epsilon-Mn4N; r²SCAN with spin–orbit coupling; magnetic polarization J (spin only): 1.08 T; vs experimental value: saturation magnetisation 0.23 T (cubic, 298 K)
ZrNb2Sb (Cmcm); r2SCAN; CIE L*: 77; CIE a*: 2; yellowness (b*): -1; C* value in CIELAB color space: 2